Simulation summary

Compound, Space group, Case, Theory, Remark, Result
monoclinic hafnium oxide, -, "Hf-site Si paired with O-site N, charge +2, spin 1/2, on the O site with 3 Hf at a mean 2.08 Å, about C1 symmetry, nucleus: Hf with 7 O at 2.03 to 2.28 Å, 4.37 Å from the atom with the most spin", HSE06, -, net spin on the atom (in its Voronoi cell) 0.003 electrons; net d spin on the atom (in its PAW sphere) 0.003 electrons
amorphous TiO2 with 4.1 OH per nm², -, "reaction [C4H9O3P]H* + MoO2Cl2 → [C4H9O3P]MoO2Cl* + HCl at a full inhibitor layer of butylphosphonic acid (bound by BuPO3H2 + OH* → PC4H10O3* + H2O; 3.4 per nm²), 1.46 nm² cell", HSE06-D3(BJ)//r2SCAN+rVV10, not checked against measurements; a chelated product may be lower; one patch of a glass that a learned potential made; the separated products may be too high, reaction energy (from the separated reactants to the separated products) 0.24 eV
"Si(100)-(2×1) with two H per dimer, one on each dimer atom", -, "SiHCl3 adsorbed, 1.18 nm² cell", HSE06-D3(BJ)//r2SCAN+rVV10, not checked against measurements, molecular adsorption energy (negative if bound) -0.46 eV
gas-phase reaction PEtCl2 → PCl2 + Et, -, -, a collision-limit estimate on ωB97M(2)//PBE0-D3(BJ), not checked against measurements, log10 of an upper bound on the high-pressure rate constant in s⁻¹ (200 °C) -12.4; log10 of an upper bound on the high-pressure rate constant in s⁻¹ (300 °C) -6.8; log10 of an upper bound on the high-pressure rate constant in s⁻¹ (400 °C) -2.9
amorphous InGaZnO₄ cooled from the melt at 270 K/ps, -, "O atom (bonded to 2 Ga and 1 Zn; 2.21 Å from the defect) at interstitial H (charge +1; as a hydroxyl; nearest metals Zn at 2.5 Å, Zn at 2.5 Å, In at 2.7 Å, Ga at 3.0 Å and Ga at 3.0 Å)", LAK on r2SCAN geometries, such values missed their lab check; a learned potential made the glass, quadrupole coupling C_Q of ¹⁷O -3.65 MHz
O vacancy near the a-SiO₂/monolayer-MoS₂ interface, -, "1.8 Å into the amorphous SiO2 from interface 1, at a site bonded to 2 Si", TASK, one site in one model; one charge is only metastable; not converged with the cell's size; the same calculation in HSE06 missed its lab check, transition level above valence band of monolayer MoS2 (+1/0) -1.06 eV
4H-SiC, P63mc, "C on Si's site next to interstitial C, 4H polytype, charge +2, Cs symmetry, local vibrational mode: the 5th highest of 5, mostly of atoms other than the defect's C and C, in a phonon gap", r2SCAN, -, "share of the mode's kinetic energy (on a C 1.47 Å from the defect's C, the higher in share of 2 such) 0.25; share of the mode's kinetic energy (on a C 1.46 Å from the defect's C, the higher in share of 2 such) 0.15; share of the mode's kinetic energy (on a C 1.46 Å from the defect's C, the lower in share of 2 such) 0.14; share of the mode's kinetic energy (on a C 1.47 Å from the defect's C, the lower in share of 2 such) 0.12"
vacant O site near the boundary between non-crystalline Al₂O₃ and non-crystalline InGaZnO₄, -, "0.4 Å into the amorphous Al2O3 from interface 2, total charge 0, reaction: the O vacancy + H2 → 2 H on its cations", r2SCAN, "one path at one site in one model; the H2 is bound to the site; the start is hardly a minimum; only H's modes are counted, with one too many at the saddle; not checked against measurements", zero-point correction to the forward barrier (with hydrogen) -0.025 eV; zero-point correction to the forward barrier (with deuterium) -0.018 eV; zero-point correction to the reverse barrier (with hydrogen) -0.026 eV; zero-point correction to the reverse barrier (with deuterium) -0.018 eV; zero-point correction to the reaction energy (with hydrogen) 0.001 eV; zero-point correction to the reaction energy (with deuterium) 0.001 eV